Formula	Space group	Theory	Result
Ga3FeSr	Pm-3m, cubic	r²SCAN	colour CIELAB (L*) 77; colour CIELAB (a*) 4; colour CIELAB (b*) -5; colour CIELAB (C*) 6
Mg12Sr	I4/mmm, tetragonal	r²SCAN	interband ε2 (0.5 eV) 152; interband ε2 (0.75 eV) 69; interband ε2 (1 eV) 54; interband ε2 (1.25 eV) 49; interband ε2 (1.5 eV) 31; interband ε2 (2 eV) 13